Computed values

[r2SCAN+U] Y2Ni2O7 [Fd-3m]: rms displacement along one axis at 0 K (Y) = 0.036 Å, rms displacement along one axis at 0 K (Ni) = 0.032 Å, rms displacement along one axis at 0 K (O) = 0.051 Å
[r²SCAN] half-Heusler YPdSb: rms displacement along one axis at 0 K (Y) = 0.038 Å, rms displacement along one axis at 0 K (Pd) = 0.039 Å, rms displacement along one axis at 0 K (Sb) = 0.035 Å
[r2SCAN+rVV10] BaIn2Se2S2 [Cccm, #66]: rms displacement along one axis at 0 K (Ba) = 0.042 Å, rms displacement along one axis at 0 K (In) = 0.043 Å, rms displacement along one axis at 0 K (Se) = 0.046 Å, rms displacement along one axis at 0 K (S) = 0.055 Å
[r²SCAN] calcium-ferrite-type CaGa2O4 [Pnma]: rms displacement along one axis at 0 K (Ca) = 0.043 Å, rms displacement along one axis at 0 K (Ga) = 0.035 Å, rms displacement along one axis at 0 K (O) = 0.051 Å
[r2SCAN+rVV10] Ag2MgSnTe4 [I-42m]: rms displacement along one axis at 0 K (Ag) = 0.056 Å, rms displacement along one axis at 0 K (Mg) = 0.066 Å, rms displacement along one axis at 0 K (Sn) = 0.042 Å, rms displacement along one axis at 0 K (Te) = 0.045 Å
[r2SCAN+rVV10] CsRbCa2Bi2 [P4mm]: rms displacement along one axis at 0 K (Cs) = 0.053 Å, rms displacement along one axis at 0 K (Rb) = 0.064 Å, rms displacement along one axis at 0 K (Ca) = 0.056 Å, rms displacement along one axis at 0 K (Bi) = 0.040 Å
[r2SCAN+rVV10] ordered Hf0.5Zr0.5S3 [Pm, #6]: rms displacement along one axis at 0 K (Hf) = 0.031 Å, rms displacement along one axis at 0 K (Zr) = 0.036 Å, rms displacement along one axis at 0 K (S) = 0.051 Å
[r²SCAN] Ruddlesden-Popper SrLa2Al2O7: rms displacement along one axis at 0 K (Sr) = 0.038 Å, rms displacement along one axis at 0 K (La) = 0.031 Å, rms displacement along one axis at 0 K (Al) = 0.043 Å, rms displacement along one axis at 0 K (O) = 0.056 Å
[r²SCAN] BaZn(BO3)F [P-6, #174]: rms displacement along one axis at 0 K (Ba) = 0.038 Å, rms displacement along one axis at 0 K (Zn) = 0.043 Å, rms displacement along one axis at 0 K (B) = 0.053 Å, rms displacement along one axis at 0 K (O) = 0.061 Å, rms displacement along one axis at 0 K (F) = 0.078 Å
[r2SCAN+rVV10] Bi2Sn2Se5 [P-3m1]: rms displacement along one axis at 0 K (Bi) = 0.038 Å, rms displacement along one axis at 0 K (Sn) = 0.045 Å, rms displacement along one axis at 0 K (Se) = 0.046 Å
[r2SCAN+U] Ba3MnTi2O9 [P6_3mc, #186]: rms displacement along one axis at 0 K (Ba) = 0.035 Å, rms displacement along one axis at 0 K (Mn) = 0.036 Å, rms displacement along one axis at 0 K (Ti) = 0.037 Å, rms displacement along one axis at 0 K (O) = 0.056 Å
[r²SCAN] ScAl(BO3)2 [R-3, #148]: rms displacement along one axis at 0 K (Sc) = 0.041 Å, rms displacement along one axis at 0 K (Al) = 0.043 Å, rms displacement along one axis at 0 K (B) = 0.050 Å, rms displacement along one axis at 0 K (O) = 0.051 Å
[r²SCAN] LaSi3N5 [P2_12_12_1, #19]: rms displacement along one axis at 0 K (La) = 0.033 Å, rms displacement along one axis at 0 K (Si) = 0.038 Å, rms displacement along one axis at 0 K (N) = 0.052 Å
[r2SCAN+rVV10] rock salt EuTe: rms displacement along one axis at 0 K (Eu) = 0.039 Å, rms displacement along one axis at 0 K (Te) = 0.040 Å
[r²SCAN] roquesite (CuInS2): rms displacement along one axis at 0 K (Cu) = 0.055 Å, rms displacement along one axis at 0 K (In) = 0.041 Å, rms displacement along one axis at 0 K (S) = 0.051 Å
[r²SCAN] MgCu4Sn [F-43m, #216]: rms displacement along one axis at 0 K (Mg) = 0.060 Å, rms displacement along one axis at 0 K (Cu) = 0.046 Å, rms displacement along one axis at 0 K (Sn) = 0.038 Å
[r2SCAN+rVV10] K3BAs2 [C2/c, #15]: rms displacement along one axis at 0 K (K) = 0.070 Å, rms displacement along one axis at 0 K (B) = 0.068 Å, rms displacement along one axis at 0 K (As) = 0.055 Å
[r²SCAN] Sr2FeCrAsO3 [P4/nmm, #129]: rms displacement along one axis at 0 K (Sr) = 0.039 Å, rms displacement along one axis at 0 K (Fe) = 0.043 Å, rms displacement along one axis at 0 K (Cr) = 0.037 Å, rms displacement along one axis at 0 K (As) = 0.040 Å, rms displacement along one axis at 0 K (O) = 0.059 Å
[r²SCAN] LaInPO [R-3m, #166]: rms displacement along one axis at 0 K (La) = 0.033 Å, rms displacement along one axis at 0 K (In) = 0.039 Å, rms displacement along one axis at 0 K (P) = 0.049 Å, rms displacement along one axis at 0 K (O) = 0.059 Å
[r²SCAN] orthorhombic CdP2: rms displacement along one axis at 0 K (Cd) = 0.044 Å, rms displacement along one axis at 0 K (P) = 0.050 Å
[r2SCAN+rVV10] CaMg2SbAs [P3m1, #156]: rms displacement along one axis at 0 K (Ca) = 0.055 Å, rms displacement along one axis at 0 K (Mg) = 0.059 Å, rms displacement along one axis at 0 K (Sb) = 0.039 Å, rms displacement along one axis at 0 K (As) = 0.043 Å
[r²SCAN] SrSi6 [Cmcm, #63]: rms displacement along one axis at 0 K (Sr) = 0.046 Å, rms displacement along one axis at 0 K (Si) = 0.052 Å
[r²SCAN] SrCaSn [Pnma]: rms displacement along one axis at 0 K (Sr) = 0.049 Å, rms displacement along one axis at 0 K (Ca) = 0.055 Å, rms displacement along one axis at 0 K (Sn) = 0.042 Å
[r²SCAN] AgB2O4 [I-42d, #122]: rms displacement along one axis at 0 K (Ag) = 0.035 Å, rms displacement along one axis at 0 K (B) = 0.049 Å, rms displacement along one axis at 0 K (O) = 0.050 Å
[r²SCAN] ordered ZnSe0.5S0.5 [P-4m2, #115]: rms displacement along one axis at 0 K (Zn) = 0.048 Å, rms displacement along one axis at 0 K (Se) = 0.041 Å, rms displacement along one axis at 0 K (S) = 0.050 Å
[r²SCAN] Nd4Si3S12 [R3c]: rms displacement along one axis at 0 K (Nd) = 0.040 Å, rms displacement along one axis at 0 K (Si) = 0.048 Å, rms displacement along one axis at 0 K (S) = 0.054 Å
[r²SCAN] Ir2Al9 [P2_1/c, #14]: rms displacement along one axis at 0 K (Ir) = 0.027 Å, rms displacement along one axis at 0 K (Al) = 0.055 Å
[r2SCAN+U+rVV10] vacancy-ordered double perovskite Cs2WCl6: rms displacement along one axis at 0 K (Cs) = 0.050 Å, rms displacement along one axis at 0 K (W) = 0.038 Å, rms displacement along one axis at 0 K (Cl) = 0.063 Å
[r²SCAN] NaCaLaH6 [P3, #143]: rms displacement along one axis at 0 K (Na) = 0.087 Å, rms displacement along one axis at 0 K (Ca) = 0.051 Å, rms displacement along one axis at 0 K (La) = 0.036 Å, rms displacement along one axis at 0 K (H) = 0.147 Å
[r²SCAN] Lu2Mo3O12 [C2/c, #15]: rms displacement along one axis at 0 K (Lu) = 0.031 Å, rms displacement along one axis at 0 K (Mo) = 0.035 Å, rms displacement along one axis at 0 K (O) = 0.059 Å
[r²SCAN] SrCO3 [P2_1/m, #11]: rms displacement along one axis at 0 K (Sr) = 0.041 Å, rms displacement along one axis at 0 K (C) = 0.053 Å, rms displacement along one axis at 0 K (O) = 0.067 Å
[r²SCAN] Zn2GeSiAs4 [I-42m, #121]: rms displacement along one axis at 0 K (Zn) = 0.046 Å, rms displacement along one axis at 0 K (Ge) = 0.041 Å, rms displacement along one axis at 0 K (Si) = 0.049 Å, rms displacement along one axis at 0 K (As) = 0.040 Å